{"compound": "ZnGaON", "space_group": "R3m", "method": "r2SCAN+rVV10", "shear modulus [GPa]": 75, "Young's modulus [GPa]": 197}